First-principles data

Compound & Space group & Functional & Result \\
\hline
As$_{2}$P$_{12}$Se$_{6}$ & P1, no. 1 & r2SCAN+D4 & volume 25.6 Å3/atom \\
CsICl$_{2}$ & R$\bar{3}$m, no. 166 & HSEsol & theoretical bandgap 3.38 eV \\
Sr$_{2}$FePtO$_{6}$ & P4mm, no. 99 & r2SCAN+U & theoretical bandgap 0.00 eV \\
BaInSn & P3m1, no. 156 & r2SCAN & theoretical bandgap 0.00 eV \\